Calculated properties

Ag2LiSbTe4 [I-42m] by HSE06 hybrid DFT (remark: doubtful: it includes the strain energy of another functional's geometry) -> ΔH_f -0.3 eV atom⁻¹
UPt4Cu [F-43m] by MS1 (remark: doubtful: the cells may be in different spin or electronic states, so their differences needn't come from the stated change) -> ΔH_f -0.5 eV atom⁻¹
rhombohedral ordered Mg0.25Hg0.75S0.25Te0.75 [R3m] by DFT-LDA -> ΔH_f -0.3 eV atom⁻¹
tetragonal SmCoGe [P4/nmm] by PET-OMat-S (machine-learned potential) -> ΔH_f -0.6 eV atom⁻¹
hexagonal HgScAu [P-62m] by HSE06 hybrid DFT -> ΔH_f -0.6 eV atom⁻¹
tetragonal ScRh2NiB [P4/mmm] by mBEEF (remark: doubtful: it includes the strain energy of another functional's geometry) -> ΔH_f -0.8 eV atom⁻¹
tetragonal YMn2Sn2 [I4/mmm] by MACE-MPA-0 (machine-learned potential) (remark: not the ground state) -> ΔH_f -0.2 eV atom⁻¹
cubic SrPtSn [P213] by DFT (PBEsol) -> ΔH_f -0.8 eV atom⁻¹
TaNbN [P4/nmm] by LAK -> ΔH_f -0.8 eV atom⁻¹
monoclinic Fe3Co2PtNi6 [Pm] by PET-OMat-S (machine-learned potential) -> ΔH_f -0.1 eV atom⁻¹
M'-type LuTaO4 by DFT (PBEsol) -> ΔH_f -3.3 eV atom⁻¹
orthorhombic SrMn2N3 [Cmcm] by DFT-LDA (remark: doubtful: it includes the strain energy of another functional's geometry) -> ΔH_f -1.0 eV atom⁻¹
hexagonal CaZnSn [P63/mmc] by SevenNet-0 (machine-learned potential) -> ΔH_f -0.5 eV atom⁻¹
rhombohedral MgPb3SnSe5 [R3m] by r2SCAN meta-GGA -> ΔH_f -0.8 eV atom⁻¹
orthorhombic Pt2Co5Cu [Cmmm] by DFT-LDA -> ΔH_f 0.0 eV atom⁻¹
tetragonal YIr2P2 [P4/nmm] by r2SCAN meta-GGA -> ΔH_f -1.1 eV atom⁻¹
orthorhombic Zr2ZnN [Cmcm] by N12 -> ΔH_f -1.0 eV atom⁻¹
Al6TeO12 [R-3] by SOGGA11 (remark: doubtful: it includes the strain energy of another functional's geometry) -> ΔH_f -2.2 eV atom⁻¹
Hf3RuCo2 [P-3m1] by PET-OMat-S (machine-learned potential) -> ΔH_f -0.5 eV atom⁻¹
tetragonal FeTi2Si2 [P4/mbm] by BEEF-vdW (remark: doubtful: it includes the strain energy of another functional's geometry) -> ΔH_f -0.7 eV atom⁻¹
tetragonal FeCo2Al3 [I4/mmm], ordered I4/mmm structure with 56% unlike-atom pairs by MACE-MPA-0 (machine-learned potential) -> ΔH_f -0.5 eV atom⁻¹
tetragonal ordered Mg0.4Hg0.6S0.8Se0.2 [I-4m2] by AM05 -> ΔH_f -0.7 eV atom⁻¹
Hf2Zn3Si [Fmmm] by optB88-vdW (remark: doubtful: it includes the strain energy of another functional's geometry) -> ΔH_f -0.3 eV atom⁻¹
rhombohedral SnSi8C [R3m] by vdW-DF3-opt2 -> ΔH_f 0.3 eV atom⁻¹